LAK on r²SCAN geometries run on amorphous InGaZnO4, O atom (bonded to 2 Ga and 1 Zn at 1.86 to 2.01 Å), defect-free, quenched sample 8 (remark: such values missed their lab check; a learned potential made the glass) finished: oxygen-17 quadrupolar coupling C_Q = 3.73 MHz